Calculated properties

Compound & Symmetry & Method & B0 [GPa] \\
\hline
orthorhombic Hf3Ni4Si4 & Immm & DFT-PBE & 176 \\